First-principles data

Within GGA-PBEsol, Y3PdAg2 (P-3m1) is found to have a bulk modulus B of 84 GPa. Within GGA-PBEsol, monoclinic K3CuAg2C6 (No. 12) (remark: doubtful: it relaxed to a cell whose proportions differ from the given one's by over 8%) is found to have a bulk modulus B of 34 GPa.